DFT-PBEsol run on Pd2YbSi (space group #62), (010) surface plane, film thickness 3.4 Å finished: work function φ = 4.51 eV
rMS-RPBEl run on RuMoTaTi (space group #216), Hf incorporated on the Mo sublattice (Hf(Mo)), 1 in every 8 substituted (remark: doubtful: it includes the strain energy of another functional's geometry) finished: substitution energy E_sub = 0.87 eV
DFT-r2SCAN run on Zn4HgMgTe6 (space group #8) finished: cell parameter a = 16.41 Å, b lattice parameter = 4.398 Å, lattice constant c = 10.53 Å
HSE12 run on corundum-type V2O3 (space group R-3c) finished: maximum site-projected spin moment = 1.673 μB; vs measured: ordered moment = 1.2 μB (for V)
r²SCAN+D3(BJ) run on tungsten dinitride (WN2) (space group #181), (11-20) surface plane, film thickness 6.8 Å finished: work function φ = 5.19 eV
BEEF-vdW run on Al5Pd2Ba (space group #71), (010) surface plane, film thickness 14.6 Å (remark: doubtful: it includes the strain energy of another functional's geometry) finished: E_surf = 1.15 J/m^2
HSE12s run on TiTa2Ba3O9 (space group #164), S incorporated on the O sublattice (S(O)) (next to 2 Ta), 1 in every 27 substituted finished: electronic density of states near the Fermi level (within about 0.4 eV) = 0.216 states/eV per atom
MACE-MPA-0 (machine-learned potential) run on Zn3AgRh2 (space group #123), neutral Rh vacancy (V(Rh)), 24-atom simulation cell, with respect to the elemental phases finished: E_f = 0.97 eV
r²SCAN+rVV10 run on Ag3Ni2PtO6 (space group #12), (010) surface plane, film thickness 13.5 Å (remark: doubtful: it includes the strain energy of another functional's geometry) finished: E_surf = 1.24 J/m^2
PET-OMat-S (machine-learned potential) run on CdZnCs4Sb2H2 (space group #6) finished: incompressibility = 12 GPa
HISS run on In4NP3 (space group P3m1), (11-20) surface, 8.0 Å film finished: calculated direct band gap = 1.904 eV
DFT-r2SCAN run on InGaAl6As6BiSb (space group #8) (remark: doubtful: the gap is so narrow that the bands may be inverted) finished: electron band mass = 0.10 m_e
DFT-HSE06 run on NbTa7N8 (space group #5), P incorporated on the N sublattice (P(N)) (site 4 of 4), 1 in every 24 substituted finished: calculated ε(lowest unoccupied) − ε(highest occupied) = 0.000 eV
r²SCAN+D3(BJ)-ATM run on ZnHg2CdTe4 (space group #111), neutral Zn-on-Hg antisite defect (Zn(Hg)), 32-atom simulation cell, with respect to the elemental phases finished: E_f = -0.68 eV
DFT-r2SCAN run on Mg2CaS3 (space group #71), (010) surface plane, film thickness 5.4 Å finished: ionization potential = 5.55 eV
AM05 run on KScSeTe (space group R3m), (11-20) surface, 4.1 Å film finished: calculated energy gap = 2.05 eV